DFT results

hexagonal IrCo(11-20) (P-6m2), slab thickness = 6.6 Å by HSE06 → calculated band gap 0.0 eV
tetragonal LiCu3Cl4 (I-42m) by PET-OMAD-S (machine-learned potential) → elastic constant C44 13.75 GPa, highest zone-centre vibration of the computed cell 337.0 cm⁻¹, Poisson's ratio (Hill average) 0.407, longitudinal speed of sound in a polycrystal 3.994 km/s, transverse speed of sound in a polycrystal 1.580 km/s, elastic Debye temperature 200.3 K
monoclinic Rb4K2Fe2O5 (Cm), Al substitutional on Fe (site 1 of 2), sublattice concentration 1/4 by r2SCAN+rVV10 → net spin moment of the cell 3 μB, largest spin moment on one atom 3.274 μB
orthorhombic potassium tantalum oxide (KTaO3) (Cmmm), neutral H interstitial, 30 atoms/cell by GGA-PBEsol → calculated widest gap near the Fermi level 2.428 eV, calculated gap between filled and empty levels 0.000 eV; vs measured: undoped KTaO3 (perovskite, Pm-3m): band gap 3.5 eV (approximate)
rhombohedral HgZn5S4Te2 (R3), neutral Zn-site vacancy (site 1 of 3), 24 atoms per supercell, pure elements as reference by SOGGA (remark: doubtful: it includes the strain energy of another functional's geometry) → formation energy 2.7 eV
Ba2Pd4InSn3 (P-4m2), neutral In-on-Pd antisite (site 3 of 3), 30-atom cell by r2SCAN+SOC → density of states within about 0.4 eV of the Fermi level 0.526 states/eV per atom
hexagonal Rh6B2Sn3Bi2 (P-62m) by LDA → density of states within about 0.4 eV of the Fermi level 0.439 states/eV per atom
triclinic ordered In0.875Ga0.125Se0.75S0.25 (P1), neutral Ga interstitial, 32 atoms per supercell, pure elements as reference by PET-OMat-S (machine-learned potential) (remark: doubtful: it includes the strain energy of another functional's geometry) → formation energy 1.1 eV